Calculated properties

crystal, space group, case, functional, result
Al2 N1 Sn1, #194, on the lattice of Sc2SnN, r²SCAN, "nearest-neighbor distance averaged over all atoms 2.446 Å; ⟨dNN⟩ (Al site, 3-fold coordination) 2.232 Å"
Lu2RhCuGe4, Amm2, on the lattice of La2RhCuGe4, GGA-PBEsol, "nearest-neighbor distance averaged over all atoms 2.588 Å; ⟨dNN⟩ (Lu site, 15-fold coordination) 3.280 Å"